formula; space group; case; theory; remark; result
tetragonal Be₄Cd₁₁GaSe₁₆; I-42m, No. 121; -; PBEsol+D3; -; "calculated largest Eg near the Fermi energy 0.874 eV; calculated energy gap between occupied and unoccupied states 0.000 eV"
tetragonal TaCoNi₂(100) surface; I-4m2, No. 119; 9.1 Å thick; MS-PBEl; doubtful: it includes the strain energy of another functional's geometry; surface energy γ 3.0 J m⁻²
orthorhombic InBi (indium monobismuthide); Pmmn, No. 59; (010) surface plane, 8.5 Å thick; DFT-LDA; doubtful; WF 4.4 eV
hexagonal Bi₂Si₃O₉; P6₃/m, No. 176; iron dopant on a silicon site, sublattice concentration 1/6; HSE06 hybrid DFT; -; "calculated largest Eg near the Fermi energy 1.891 eV; calculated energy gap between occupied and unoccupied states 1.537 eV; net spin magnetic moment per cell 4 μ_B; maximum site-projected spin moment 3.458 μ_B"
tetragonal LiCaUF₈; I-4, No. 82; neutral helium at an interstitial site, 33-atom simulation cell; HSE06 hybrid DFT; doubtful; calculated largest Eg near the Fermi energy 3.439 eV
orthorhombic Zr₂Co₂Al(010) surface; Immm, No. 71; 7.8 Å thick; r²SCAN+rVV10; -; surface energy γ 2.4 J m⁻²
rhombohedral Ca₃Y₃AgS₈; R-3m, No. 166; neutral native silver interstitial, 30-atom supercell, elemental reference states; DFT (PBEsol); -; energy of formation -0.2 eV
Sc5GeS5; C2/m; -; HSE06 hybrid DFT; -; density of states within about 0.4 eV of the Fermi energy 0.183 states/eV per atom
chalcopyrite AgAlS2; I-42d; Bi substituting for Ag, 1 in 8; MACE-MPA-0+D3(BJ) (machine-learned potential); -; substitution energy E_sub 1.4 eV
rhombohedral CoNi; R-3m, No. 166; copper dopant on a cobalt site, x_Cu = 25%; r2SCAN meta-GGA; -; "a 2.465 angstrom; unit cell dimension c 24.41 angstrom; average of the 12 shortest interatomic distances from the doping site 2.496 angstrom; relative variation of the volume per atom 0.919 %"
InAlAsSb; P3m1; (11-20) surface, 6.5 Å film; WC; doubtful: it includes the strain energy of another functional's geometry; surface energy γ 0.5 J m⁻²
tetragonal Ca₂Pt₄GaSn₃; P-4m2, No. 115; neutral hydrogen at an interstitial site, 30-atom supercell, elemental reference states; OFR2; doubtful: it includes the strain energy of another functional's geometry; energy of formation 0.0 eV